At the RPA on r2SCAN's orbitals level, an isolated Al atom dissolved in compacted a-SiO2 (charge: +1, configurational average over supercells) (remark: not checked against measurements; the glass is a bond-switching model; from 1 of 2 cells) shows a change from r2SCAN in the barrier to migrate 10 Å from its lowest site of 0.12 eV. According to RPA on r2SCAN's orbitals, an extra Al atom in amorphous MgSiO3 (charge +3, mean over cells) (remark: not checked against measurements; a learned potential made the glass; a lower path may be missing; from 1 of 2 cells) has a change from r2SCAN in the barrier to migrate 10 Å from its lowest site of -0.04 eV. According to RPA on r2SCAN's orbitals, an extra Li atom in hydrogenated amorphous silicon nitride (SiN:H) with 20% H (charge +1, mean over cells) (remark: not checked against measurements; the glass is a bond-switching model; from 1 of 4 cells) has a change from r2SCAN in the barrier to migrate 10 Å from its lowest site of 0.01 eV. At the RPA on r2SCAN's orbitals level, an excess Li atom in a SiC:H dielectric with 42% H (charge: +1, configurational average over supercells) (remark: not checked against measurements; the glass is a bond-switching model; from 1 of 3 cells) shows a change from r2SCAN in the barrier to migrate 10 Å from its lowest site of -0.04 eV.